compound & space group & system & theory & density of states within about 0.2 eV of the Fermi energy [states/eV per atom] \\
\hline
(010)-oriented C1 Fe2 Sn2 Y2 surface & #12 & 4.1-Å-thick slab & DFT (PBEsol) & 0.797 \\